First-principles data

the reaction BHF* → BH* + F* on Mo(110) / r²SCAN+rVV10//rev-vdW-DF2 (remark: the same calculation in rev-vdW-DF2 missed its lab check) / activation barrier relative to the adsorbed reactant: 1.16 eV
reaction Sc(acac)2* → Sc(acac)* + acac* on Sc/Si-terminated ScSi(010) (axes c < a < b), acac: acetylacetonate / RPBE//rev-vdW-DF2 (remark: the program warned about an electronic state; only an estimate, as no saddle converged) / activation barrier relative to the adsorbed reactant: 1.88 eV
dissociation of adsorbed Ti(CH2)(CH3) into adsorbed Ti(CH3) and CH2 on the Si-terminated C54 TiSi2(111) surface / RPBE//rev-vdW-DF2 / activation barrier relative to the adsorbed reactant: 0.48 eV
Al(C2H5)Br2* → AlBr2* + C2H5* on the Al-terminated γ-TiAl (110) surface / rev-vdW-DF2 (remark: this method missed its lab check) / activation barrier relative to the adsorbed reactant: 0.28 eV / apparent activation barrier, referenced to the gas-phase reactant: -1.59 eV
NCCN* → CCN* + N* on Ru(0001) / rev-vdW-DF2 (remark: this method missed its lab check) / activation barrier relative to the adsorbed reactant: 0.48 eV
elementary step cyclo-CH(O)CHCHCHCH* → (Cp)* + O* over Ir(111) / optB88-vdW//rev-vdW-DF2 (remark: the same calculation in rev-vdW-DF2 missed its lab check) / activation barrier relative to the adsorbed reactant: 1.03 eV
SiCl2CH3* → SiClCH3* + Cl* on Ru/Si-terminated RuSi(110) with the CsCl structure / r²SCAN+rVV10//rev-vdW-DF2 (remark: the same calculation in rev-vdW-DF2 missed its lab check) / activation barrier relative to the adsorbed reactant: 0.78 eV
reaction W((CH3)3CN)(N(CH3)2)* → W((CH3)3CN)* + N(CH3)2* on Si-terminated tetragonal WSi2(112) / rev-vdW-DF2 (remark: this method missed its lab check) / activation barrier relative to the adsorbed reactant: 0.53 eV
the reaction NbH2(Cp)* → NbH2* + (Cp)* on Si-terminated NbSi2(10-12) / rev-vdW-DF2 (remark: this method missed its lab check; the surface itself rearranges; the path may rise further; only an estimate, as no saddle converged; further bonds break past the saddle) / activation barrier relative to the adsorbed reactant: 3.21 eV
the reaction SiClI* → SiI* + Cl* on Ni-terminated δ-Ni2Si(100) (axes b < a < c) / r²SCAN+rVV10//rev-vdW-DF2 (remark: the same calculation in rev-vdW-DF2 missed its lab check; an adsorbate has partly split) / activation barrier relative to the adsorbed reactant: 0.74 eV
reaction Al(CH3)2* → Al(CH3)* + CH3* on Al/Ni-terminated NiAl(110) precovered with 6.4 CH per nm², supercell area of 0.94 nm² / rev-vdW-DF2 (remark: this method missed its lab check on clean surfaces' barriers; the layer has a lower arrangement that the search missed) / activation barrier relative to the adsorbed reactant: 0.46 eV / change in transition-state energy from the clean surface, with both energies relative to the gas: -0.19 eV
the reaction SiH3I* → SiH3* + I* on Co/Si-terminated CoSi(100) / optB88-vdW//rev-vdW-DF2 (remark: the same calculation in rev-vdW-DF2 missed its lab check; it probably has a faster way to split) / activation barrier relative to the adsorbed reactant: 0.26 eV / apparent activation barrier, referenced to the gas-phase reactant: -1.69 eV